{"formula": "Si", "case": "point defect Cl_Si, +2 charge state with 1 unpaired e⁻", "xc": "r2SCAN meta-GGA", "remark": "its structure depends on the supercell's size", "Cl off-centering distance d_off [Å]": 0.30}